K₂PtS₂ [Cmc2₁] | DFT (PBEsol) | GH: 15.86 GPa | Young's modulus (Voigt–Reuss–Hill average): 41.77 GPa | VRH Poisson's ratio: 0.317 | longitudinal acoustic velocity (polycrystalline average): 3.583 km/s | transverse sound velocity vt of the polycrystalline aggregate: 1.856 km/s
MgAl₂HfN₄ [P2/m] | PET-OMAD-S (machine-learned potential) | GH: 150.8 GPa | Young's modulus (Voigt–Reuss–Hill average): 371.6 GPa | highest zone-center phonon frequency of the computed cell: 720.2 1/cm | VRH Poisson's ratio: 0.233 | longitudinal acoustic velocity (polycrystalline average): 8.013 km/s | transverse sound velocity vt of the polycrystalline aggregate: 4.730 km/s
NiIr₃Co₄ [C222] | PET-OMat-S (machine-learned potential) | GH: 122.5 GPa | Young's modulus (Voigt–Reuss–Hill average): 301.9 GPa | highest zone-center phonon frequency of the computed cell: 241.3 1/cm | alloy formation enthalpy from the I41/amd parent compounds IrCo and NiCo: 21.87 meV/atom | VRH Poisson's ratio: 0.233 | longitudinal acoustic velocity (polycrystalline average): 4.881 km/s
Ti₆AgTe₂ [P6̄2m] | PET-OMAD-S (machine-learned potential) | GH: 44.51 GPa | Young's modulus (Voigt–Reuss–Hill average): 119.0 GPa | stiffness matrix element C11: 187.7 GPa | stiffness matrix element C12: 88.85 GPa | stiffness matrix element C13: 101.6 GPa | stiffness matrix element C33: 144.2 GPa
NiAu₅Sn₆ [R3̄] | PET-OMat-S (machine-learned potential) | GH: 16.32 GPa | Young's modulus (Voigt–Reuss–Hill average): 45.73 GPa | highest zone-center phonon frequency of the computed cell: 190.8 1/cm | alloy formation enthalpy from the P63/mmc parent compounds AuSn and NiSn: 21.50 meV/atom | VRH Poisson's ratio: 0.401 | longitudinal acoustic velocity (polycrystalline average): 3.038 km/s
Sb₃GaSeS₃Te₂ [Cm] | PET-OMAD-S+D3(BJ) (machine-learned potential) (remark: doubtful: this method may have relaxed the cell to another structure than the given one) | GH: 19.74 GPa | Young's modulus (Voigt–Reuss–Hill average): 52.27 GPa | highest zone-center phonon frequency of the computed cell: 257.5 1/cm
FrLuSe2 [P63/mmc] | DFT (PBEsol) | GH: 24.06 GPa | Young's modulus (Voigt–Reuss–Hill average): 60.13 GPa | stiffness matrix element C11: 67.98 GPa | stiffness matrix element C12: 23.40 GPa | stiffness matrix element C13: 23.71 GPa
ordered In₀.₇₅Ga₀.₂₅As₀.₂₅P₀.₂₅Sb₀.₅ [Cm] | PET-OMat-S+D3(BJ) (machine-learned potential) | GH: 24.74 GPa | Young's modulus (Voigt–Reuss–Hill average): 63.70 GPa | highest zone-center phonon frequency of the computed cell: 328.3 1/cm | alloy formation enthalpy from the Cm parent compounds In₃GaAs₂Sb₂ and In₃GaP₂Sb₂: -1.547 meV/atom | VRH Poisson's ratio: 0.287 | empirically predicted hardness HV: 3.736 GPa
ordered InP₀.₂As₀.₈ [R3m] | PET-OMAD-S+D3(BJ) (machine-learned potential) | GH: 26.02 GPa | Young's modulus (Voigt–Reuss–Hill average): 68.26 GPa | stiffness matrix element C11: 102.0 GPa | stiffness matrix element C12: 42.55 GPa | stiffness matrix element C13: 36.03 GPa | stiffness matrix element C33: 110.2 GPa
KLiTa2O6 [Pmm2] | PET-MAD-S 1.6 (machine-learned potential) | GH: 85.95 GPa | Young's modulus (Voigt–Reuss–Hill average): 217.8 GPa | VRH Poisson's ratio: 0.267 | longitudinal acoustic velocity (polycrystalline average): 6.381 km/s | transverse sound velocity vt of the polycrystalline aggregate: 3.599 km/s | Debye temperature (elastic): 512.1 K
ordered TaTiGe₀.₅Si₀.₅ [P4mm] | MACE-MPA-0 (machine-learned potential) | GH: 92.39 GPa | Young's modulus (Voigt–Reuss–Hill average): 236.9 GPa | stiffness matrix element C11: 258.7 GPa | stiffness matrix element C12: 172.6 GPa | stiffness matrix element C13: 106.6 GPa | stiffness matrix element C33: 341.4 GPa
InGa3P3Sb [R3m] | MACE-MPA-0 (machine-learned potential) | GH: 21.53 GPa | Young's modulus (Voigt–Reuss–Hill average): 57.46 GPa | stiffness matrix element C11: 83.14 GPa | stiffness matrix element C12: 31.02 GPa | stiffness matrix element C13: 49.17 GPa | stiffness matrix element C33: 111.3 GPa
PtCoSi₂ [P2₁] | MACE-MPA-0 (machine-learned potential) | GH: 43.71 GPa | Young's modulus (Voigt–Reuss–Hill average): 122.5 GPa | VRH Poisson's ratio: 0.401 | longitudinal acoustic velocity (polycrystalline average): 5.101 km/s | transverse sound velocity vt of the polycrystalline aggregate: 2.072 km/s | Debye temperature (elastic): 299.8 K
Sr₂MgTeO₆ [C2/m] | DFT (PBEsol) | GH: 49.81 GPa | Young's modulus (Voigt–Reuss–Hill average): 132.5 GPa | VRH Poisson's ratio: 0.330 | longitudinal acoustic velocity (polycrystalline average): 5.895 km/s | transverse sound velocity vt of the polycrystalline aggregate: 2.969 km/s
Rb₃K₃Te₂SSe₃ [R3] | PET-OMat-S (machine-learned potential) | GH: 6.12 GPa | Young's modulus (Voigt–Reuss–Hill average): 15.86 GPa | highest zone-center phonon frequency of the computed cell: 335.5 1/cm | alloy formation enthalpy from the P3m1 parent compounds RbKTeSe and RbKSSe: 4.619 meV/atom | VRH Poisson's ratio: 0.296 | longitudinal acoustic velocity (polycrystalline average): 2.624 km/s
Mn₈C₃N [C2/m] | PET-OMat-S (machine-learned potential) | GH: 94.96 GPa | Young's modulus (Voigt–Reuss–Hill average): 234.3 GPa | highest zone-center phonon frequency of the computed cell: 704.2 1/cm | alloy formation enthalpy from the Pnnm parent compounds Mn₂N and Mn₂C: -0.299 meV/atom | VRH Poisson's ratio: 0.234 | longitudinal acoustic velocity (polycrystalline average): 6.263 km/s
Ag2GeS2Te [Imm2] | PET-OMat-S (machine-learned potential) | GH: 15.48 GPa | Young's modulus (Voigt–Reuss–Hill average): 41.67 GPa | VRH Poisson's ratio: 0.346 | longitudinal acoustic velocity (polycrystalline average): 3.578 km/s | transverse sound velocity vt of the polycrystalline aggregate: 1.738 km/s | Debye temperature (elastic): 196.4 K
Y₂Ga [I4/mcm] | MACE-MPA-0 (machine-learned potential) | GH: 31.84 GPa | Young's modulus (Voigt–Reuss–Hill average): 79.42 GPa | stiffness matrix element C11: 85.01 GPa | stiffness matrix element C12: 40.78 GPa | stiffness matrix element C13: 34.01 GPa | stiffness matrix element C33: 83.83 GPa
GeSi10C [P3m1] | DFT-LDA | GH: 63.27 GPa | Young's modulus (Voigt–Reuss–Hill average): 157.0 GPa | stiffness matrix element C11: 179.8 GPa | stiffness matrix element C12: 63.04 GPa | stiffness matrix element C13: 47.95 GPa | stiffness matrix element C33: 232.5 GPa
ordered Cd₀.₈Hg₀.₂S₀.₈Se₀.₂ [R3m] | PET-OMat-S (machine-learned potential) | GH: 16.94 GPa | Young's modulus (Voigt–Reuss–Hill average): 45.68 GPa | stiffness matrix element C11: 77.94 GPa | stiffness matrix element C12: 38.60 GPa | stiffness matrix element C13: 33.37 GPa | stiffness matrix element C33: 84.29 GPa
NaCdBi [F4̄3m] | MACE-MPA-0 (machine-learned potential) | GH: 10.02 GPa | Young's modulus (Voigt–Reuss–Hill average): 26.64 GPa | stiffness matrix element C11: 38.42 GPa | stiffness matrix element C12: 19.70 GPa | stiffness matrix element C44: 10.49 GPa | VRH Poisson's ratio: 0.329
ordered K₀.₂₅Na₀.₂₅Li₀.₅BeSb₀.₅P₀.₅ [Cm] | PET-OMAD-S (machine-learned potential) | GH: 23.42 GPa | Young's modulus (Voigt–Reuss–Hill average): 59.61 GPa | highest zone-center phonon frequency of the computed cell: 608.4 1/cm | VRH Poisson's ratio: 0.272 | longitudinal acoustic velocity (polycrystalline average): 4.871 km/s | transverse sound velocity vt of the polycrystalline aggregate: 2.724 km/s
TiGe2C3 [P63mc] | PET-MAD-S 1.6+D3(BJ) (machine-learned potential) | GH: 99.11 GPa | Young's modulus (Voigt–Reuss–Hill average): 246.4 GPa | stiffness matrix element C11: 332.5 GPa | stiffness matrix element C12: 87.36 GPa | stiffness matrix element C13: 61.65 GPa | stiffness matrix element C33: 352.9 GPa
CsPbO₆I [P312] | SevenNet-0 (machine-learned potential) | GH: 14.73 GPa | Young's modulus (Voigt–Reuss–Hill average): 37.84 GPa | stiffness matrix element C11: 90.07 GPa | stiffness matrix element C12: 47.28 GPa | stiffness matrix element C13: 7.34 GPa | stiffness matrix element C33: 26.35 GPa
HfV₂WO₁₀ [P4] | PET-OMat-S (machine-learned potential) | GH: 48.87 GPa | Young's modulus (Voigt–Reuss–Hill average): 126.2 GPa | stiffness matrix element C11: 215.0 GPa | stiffness matrix element C12: 39.72 GPa | stiffness matrix element C13: 49.08 GPa | stiffness matrix element C33: 200.8 GPa
LaGaAl [P-6m2] | PET-OMat-S (machine-learned potential) | GH: 48.30 GPa | Young's modulus (Voigt–Reuss–Hill average): 115.5 GPa | stiffness matrix element C11: 141.0 GPa | stiffness matrix element C12: 36.43 GPa | stiffness matrix element C13: 35.98 GPa | stiffness matrix element C33: 85.02 GPa
LiLu₂RuO₆ [P2₁/c] | SevenNet-l3i5 (machine-learned potential) | GH: 52.14 GPa | Young's modulus (Voigt–Reuss–Hill average): 134.4 GPa | VRH Poisson's ratio: 0.289 | longitudinal acoustic velocity (polycrystalline average): 4.634 km/s | transverse sound velocity vt of the polycrystalline aggregate: 2.525 km/s | Debye temperature (elastic): 374.2 K
BaLa₂O₄ [Fd3̄m] | PET-OMat-S (machine-learned potential) | GH: 24.49 GPa | Young's modulus (Voigt–Reuss–Hill average): 67.02 GPa | stiffness matrix element C11: 110.8 GPa | stiffness matrix element C12: 71.96 GPa | stiffness matrix element C44: 28.58 GPa | VRH Poisson's ratio: 0.368
In₅NAs₃Sb [R3m] | SevenNet-0 (machine-learned potential) | GH: 12.61 GPa | Young's modulus (Voigt–Reuss–Hill average): 34.76 GPa | stiffness matrix element C11: 64.93 GPa | stiffness matrix element C12: 43.39 GPa | stiffness matrix element C13: 32.66 GPa | stiffness matrix element C33: 79.47 GPa
LaPdMnGe₂ [I4̄m2] | SevenNet-0 (machine-learned potential) | GH: 25.14 GPa | Young's modulus (Voigt–Reuss–Hill average): 68.21 GPa | stiffness matrix element C11: 108.8 GPa | stiffness matrix element C12: 58.94 GPa | stiffness matrix element C13: 67.50 GPa | stiffness matrix element C33: 108.9 GPa
GaAlN2 [P3m1] | PET-OMAD-S (machine-learned potential) | GH: 105.6 GPa | Young's modulus (Voigt–Reuss–Hill average): 267.3 GPa | stiffness matrix element C11: 347.8 GPa | stiffness matrix element C12: 132.0 GPa | stiffness matrix element C13: 95.12 GPa | stiffness matrix element C33: 366.9 GPa
ordered ZnS₀.₅Se₀.₂₅Te₀.₂₅ [P3m1] | Stillinger-Weber (force field) | GH: 36.08 GPa | Young's modulus (Voigt–Reuss–Hill average): 96.43 GPa | stiffness matrix element C11: 168.3 GPa | stiffness matrix element C12: 84.65 GPa | stiffness matrix element C13: 64.44 GPa | stiffness matrix element C33: 132.0 GPa